{"formula": "NbCoMo4", "sg": "Cmmm", "case": "on the lattice of NbWMo4", "xc": "SevenNet-l3i5 (machine-learned potential)", "lowest optical phonon at the zone centre (negative if imaginary) [cm⁻¹]": 96.10}
{"formula": "orthorhombic CdHg₂Te₃", "sg": "Cmc2₁", "xc": "PET-MAD-S 1.6+D3(BJ) (machine-learned potential)", "lowest optical phonon at the zone centre (negative if imaginary) [cm⁻¹]": 18.73}
{"formula": "trigonal In₂GaN₃", "sg": "P3̄m1", "case": "-1% biaxial strain in the (0001) plane", "xc": "PBEsol", "lowest optical phonon at the zone centre (negative if imaginary) [cm⁻¹]": 109.5, "mean lattice thermal conductivity at 300 K [W/(m K)]": 4.892, "lattice thermal conductivity across the c axis at 300 K [W/(m K)]": 4.726, "lattice thermal conductivity along the c axis at 300 K [W/(m K)]": 5.224, "mean lattice thermal conductivity at 300 K with a single isotope of each element [W/(m K)]": 4.898}
{"formula": "triclinic AuBiW₂O₈", "sg": "P1̄", "xc": "HSE06", "lowest optical phonon at the zone centre (negative if imaginary) [cm⁻¹]": -66.07}
{"formula": "orthorhombic LuWO₄", "sg": "Cmmm", "xc": "PBEsol", "lowest optical phonon at the zone centre (negative if imaginary) [cm⁻¹]": 52.41}
{"formula": "CsRbLi2Se2", "sg": "P4mm", "xc": "PET-MAD-S 1.6 (machine-learned potential)", "lowest optical phonon at the zone centre (negative if imaginary) [cm⁻¹]": 60.03, "mean lattice thermal conductivity at 300 K [W/(m K)]": 1.291, "lattice thermal conductivity across the c axis at 300 K [W/(m K)]": 1.625, "lattice thermal conductivity along the c axis at 300 K [W/(m K)]": 0.623, "mean lattice thermal conductivity at 300 K with a single isotope of each element [W/(m K)]": 1.305}
{"formula": "tetragonal VRu₂Zn", "sg": "P4/mmm", "case": "-1.5% uniaxial strain along [110], other dimensions held", "xc": "HSE03", "lowest optical phonon at the zone centre (negative if imaginary) [cm⁻¹]": 97.32}
{"formula": "tetragonal BCl", "sg": "P4₂/nmc", "xc": "PET-OMat-S+D3(BJ) (machine-learned potential)", "lowest optical phonon at the zone centre (negative if imaginary) [cm⁻¹]": 25.87}